DFT results

L12 Al3Sc(111) / one sheet of h-BN / L12 Al3Sc(111) junction, listed from the bottom up, matched at 3:16:3 surface cells, each crystal's close-packed rows turned from the last one's by 30° then 30°, the two leads aligned, taking the sheet's zigzag rows / r²SCAN+rVV10 (remark: the same calculation in r2SCAN missed its lab check; an idealized interface) / work of adhesion (between the h-BN and the upper Al3Sc) 0.34 J/m²